Simulation summary

CuPd$_{2}$Mn in Fm$\bar{3}$m was studied in HSE06, where its density of states within about 0.2 eV of the Fermi energy equals 0.149 states/eV per atom, its near-E$_{F}$ spin polarization equals -5.16 % and its largest atomic spin magnetic moment equals 4.468 μB.

Ir$_{2}$TaHf in Pm was studied in LDA, where its density of states within about 0.2 eV of the Fermi energy equals 0.562 states/eV per atom and its mean Fermi velocity ⟨v$_{F}$⟩ equals 4.121 10⁵ m/s.

Within r²SCAN, MoHf$_{2}$ in P4/mmm is found to have a density of states within about 0.2 eV of the Fermi energy of 1.402 states/eV per atom, a Drude plasma energy ħω_p averaged over directions of 5.021 eV, an in-plane Drude plasma frequency of 5.571 eV, a Drude ħω_p (c-axis component) of 3.680 eV, a direction-averaged ρλ of 7.735 10⁻¹⁶ Ω m² and a product of resistivity and electron mean free path in the ab plane of 6.098 10⁻¹⁶ Ω m².

Within HSE06, MoTaAs$_{2}$ in Imm2 is found to have a density of states within about 0.2 eV of the Fermi energy of 0.265 states/eV per atom and a mean Fermi velocity ⟨v$_{F}$⟩ of 5.877 10⁵ m/s.